DFT-PBE run on Co2RhNiP2 (P-62m) finished: largest spin moment on one atom = 0.452 μB
DFT (LDA) run on BiInAsSb (R3m, No. 160) finished: calculated band gap = 0.00 eV